First-principles data

| Crystal | Space group | Case | Method | Result |
|---|---|---|---|---|
| Hf9Si9C16P2 | Cm | middle pair | SevenNet-l3i5 (machine-learned potential) | pairwise interaction energy ΔE_int (positive = repulsive) 2.509 eV |
| Ga4As3Bi | Pmm2 | - | GGA-PBEsol | lattice parameter along the a axis 4.111 Å; b 8.244 Å; unit-cell parameter c 5.829 Å |